DFT results

When Li3YBr4Cl2 (C2) is calculated with r2SCAN+rVV10, the conduction-band effective mass is 1.70 m_0.
When Y2HfO5 (P21/c) is calculated with DFT-r2SCAN, the conduction-band effective mass is 2.20 m_0.
We ran r2SCAN+rVV10 on hexagonal tungsten disulfide (No. 187) and found that its conduction-band effective mass is 0.61 m_0.
We ran r2SCAN+rVV10 on rhombohedral Al2 Cl8 In1 Rb1 (No. 148) and found that its conduction-band effective mass is 0.76 m_0.
When hexagonal Cu1 Nd3 S7 Sn1 (No. 173) is calculated with DFT-r2SCAN, the conduction-band effective mass is 1.10 m_0.
We ran DFT-r2SCAN on monoclinic magnesium ultraphosphate (No. 14) and found that its conduction-band effective mass is 0.57 m_0.
We ran r2SCAN+rVV10 on monoclinic Bi4 Ca2 Pa1 Sc1 (No. 10) and found that its conduction-band effective mass is 0.98 m_0.
We ran HSE06 with spin–orbit coupling on orthorhombic Bi1 In1 Te1 (No. 62) and found that its conduction-band effective mass is 0.19 m_0.
When rhombohedral Cl8 Mg3 Mn1 (No. 166) is calculated with r2SCAN+U+rVV10, the conduction-band effective mass is 6.20 m_0.
When monoclinic F18 P2 Sr1 Xe3 (No. 12) is calculated with r2SCAN+rVV10, the conduction-band effective mass is 3.90 m_0.
We ran DFT-r2SCAN on monoclinic In1 Li2 O4 Rh1 (No. 10) and found that its conduction-band effective mass is 1.00 m_0.
We ran r2SCAN+rVV10 on orthorhombic N2 Pb1 S2 (No. 19) and found that its conduction-band effective mass is 1.60 m_0.
We ran DFT-r2SCAN on CaPtTeO6 (P312) and found that its conduction-band effective mass is 2.90 m_0.
We ran DFT-r2SCAN on monoclinic Al1 O12 P2 S1 Ta1 (No. 9) and found that its conduction-band effective mass is 4.20 m_0.
When triclinic C₁₄H₁₈BrClN₂ (No. 2) is calculated with r2SCAN+rVV10, the conduction-band effective mass is 16.00 m_0.
We ran DFT-r2SCAN on monoclinic niobium oxynitride (No. 12) and found that its conduction-band effective mass is 1.70 m_0.
We ran r2SCAN+U on Rb2CuFeCl6 (Fm-3m) and found that its conduction-band effective mass is 0.93 m_0.
We ran DFT-r2SCAN on monoclinic Bi2 Mg1 S4 (No. 12) and found that its conduction-band effective mass is 0.40 m_0.
When tetragonal Al1 In1 P2 (No. 122) is calculated with DFT-r2SCAN, the conduction-band effective mass is 0.37 m_0.
When trigonal Cl6 Na1 Pb1 Sc1 (No. 163) is calculated with r2SCAN+rVV10, the conduction-band effective mass is 26.00 m_0.
We ran DFT-r2SCAN on CdSeF6 (R-3) and found that its conduction-band effective mass is 1.10 m_0.
We ran r2SCAN+rVV10 on orthorhombic As1 Au1 Se1 (No. 29) and found that its conduction-band effective mass is 0.33 m_0.
We ran r2SCAN+rVV10 on triclinic Ag1 P1 Se4 (No. 2) and found that its conduction-band effective mass is 0.94 m_0.
When orthorhombic Cs2 N2 O5 (No. 46) is calculated with DFT-r2SCAN, the conduction-band effective mass is 11.00 m_0.